Bi1 O3 Ti1 [R3m] by LDA+U => D(E) averaged from about 0.2 eV below to about 0.2 eV above E$_F$ 0.631 states/eV per atom
Al3 Ir1 [Pmm2] by DFT (PBEsol) => D(E) averaged from about 0.2 eV below to about 0.2 eV above E$_F$ 0.240 states/eV per atom, average Fermi velocity 4.896 10⁵ m/s, Hill shear modulus 48.54 GPa, Young's modulus (Voigt–Reuss–Hill average) 132.0 GPa, Poisson's ratio (Hill) 0.360, longitudinal wave velocity of the polycrystalline aggregate 5.301 km/s
P1 W1 [P$\bar{6}$m2], at 2.5 GPa by DFT (PBEsol) => D(E) averaged from about 0.2 eV below to about 0.2 eV above E$_F$ 0.373 states/eV per atom, average Fermi velocity 6.956 10⁵ m/s
Mo2Co [Fm-3m], at 8 GPa by DFT (PBE) => D(E) averaged from about 0.2 eV below to about 0.2 eV above E$_F$ 1.223 states/eV per atom
AgIn [Pm], +1.6% biaxial strain in the (001) plane by revTPSS => D(E) averaged from about 0.2 eV below to about 0.2 eV above E$_F$ 0.316 states/eV per atom
La2FeVS6 [Fm-3m] by DFT (PBEsol) => D(E) averaged from about 0.2 eV below to about 0.2 eV above E$_F$ 0.883 states/eV per atom, spin polarization P close to the Fermi level 17.10 %, largest on-site spin moment 1.982 Bohr magnetons
tetrataenite (NiFe), +1% biaxial strain in the (001) plane, other dimensions held by DFT (PBE) => D(E) averaged from about 0.2 eV below to about 0.2 eV above E$_F$ 0.649 states/eV per atom, average Fermi velocity 4.651 10⁵ m/s, spin polarization P close to the Fermi level -49.72 %, largest on-site spin moment 2.667 Bohr magnetons, strain energy per atom 2.609 meV/atom, mean in-plane normal stress in the tension-positive convention 3.772 GPa; vs experiment: unstrained Fe0.5Ni0.5 (alloy, Fm-3m): ordered moment = 2.6 μB (for Fe, neutron diffraction and magnetometry)
La1 Se4 V1 [P2/m] by rVV10 => D(E) averaged from about 0.2 eV below to about 0.2 eV above E$_F$ 0.626 states/eV per atom, spin polarization P close to the Fermi level 56.93 %, largest on-site spin moment 1.297 Bohr magnetons
Cd1 Hf1 Rb2 Te4 [P$\bar{6}$m2] by DFT (PBE) (remark: doubtful) => D(E) averaged from about 0.2 eV below to about 0.2 eV above E$_F$ 0.665 states/eV per atom
Mn2 P3 Tl1 [P$\bar{6}$m2], at 9 GPa by DFT-LDA => D(E) averaged from about 0.2 eV below to about 0.2 eV above E$_F$ 0.675 states/eV per atom, spin polarization P close to the Fermi level 47.13 %, largest on-site spin moment 1.168 Bohr magnetons
ordered Ta$_{0.5}$Nb$_{0.5}$Ga$_3$ [P4/mmm] by DFT (PBEsol) => D(E) averaged from about 0.2 eV below to about 0.2 eV above E$_F$ 0.153 states/eV per atom, Hill shear modulus 95.13 GPa, Young's modulus (Voigt–Reuss–Hill average) 233.7 GPa, C$_{11}$ 260.9 GPa, C$_{12}$ 113.3 GPa, C$_{13}$ 65.50 GPa
B1 N2 Sc1 [P$\bar{6}$m2], on the lattice of AlBN2 by r2SCAN+rVV10 => D(E) averaged from about 0.2 eV below to about 0.2 eV above E$_F$ 0.248 states/eV per atom, average Fermi velocity 2.994 10⁵ m/s
N1 Sr2 [R$\bar{3}$m], +2.4% uniaxial strain along [0001], other dimensions held by LDA (VWN) => D(E) averaged from about 0.2 eV below to about 0.2 eV above E$_F$ 0.312 states/eV per atom, average Fermi velocity 4.781 10⁵ m/s
Ge1 Mn1 N2 [P3m1], +1% biaxial strain in the (0001) plane by DFT (PBE) (remark: not the ground state; doubtful) => D(E) averaged from about 0.2 eV below to about 0.2 eV above E$_F$ 0.617 states/eV per atom, spin polarization P close to the Fermi level -5.43 %, strain energy per atom 0.663 meV/atom
Hf2 Se8 Ta1 Zr1, isolated sheet, +0.5% uniaxial strain in its plane, at right angles to a shortest lattice vector by WC => D(E) averaged from about 0.2 eV below to about 0.2 eV above E$_F$ 0.309 states/eV per atom
C2 N3 Zr5 [R$\bar{3}$m], +2.4% biaxial strain in the (0001) plane, other dimensions held by DFT (PBEsol) => D(E) averaged from about 0.2 eV below to about 0.2 eV above E$_F$ 0.255 states/eV per atom, strain energy per atom 25.45 meV/atom, mean in-plane normal stress in the tension-positive convention 13.34 GPa
Ag5 Au1 Sn2 [Pm] by DFT (PBEsol) => D(E) averaged from about 0.2 eV below to about 0.2 eV above E$_F$ 0.264 states/eV per atom
Na2PbPBr [Cmmm] by DFT (PBE) (remark: doubtful) => D(E) averaged from about 0.2 eV below to about 0.2 eV above E$_F$ 0.191 states/eV per atom
hcp La by DFT (PBEsol) (remark: doubtful) => D(E) averaged from about 0.2 eV below to about 0.2 eV above E$_F$ 1.828 states/eV per atom
NiCoO2 [R-3m], on the lattice of PtCoO2 by DFT (PBE) (remark: doubtful) => D(E) averaged from about 0.2 eV below to about 0.2 eV above E$_F$ 0.789 states/eV per atom, spin polarization P close to the Fermi level -30.19 %
hcp Ir [P63/mmc], at 5 GPa by WC => D(E) averaged from about 0.2 eV below to about 0.2 eV above E$_F$ 1.153 states/eV per atom
F2 Na5 P1 [P4/mmm], at 3 GPa by PBE+D4 (remark: doubtful) => D(E) averaged from about 0.2 eV below to about 0.2 eV above E$_F$ 0.080 states/eV per atom
hexagonal Ni$_2$Si, at 10 GPa by r2SCAN meta-GGA => D(E) averaged from about 0.2 eV below to about 0.2 eV above E$_F$ 0.510 states/eV per atom
Ge2 Ni1 Ru1 [P2$_1$] by AM05 (remark: doubtful) => D(E) averaged from about 0.2 eV below to about 0.2 eV above E$_F$ 0.212 states/eV per atom